DFT results

| Formula | Space group | Theory | Formation energy from the elements [eV atom⁻¹] |
|---|---|---|---|
| Gd3Ni3AlGa2 | Amm2 | PBEsol | -0.63 |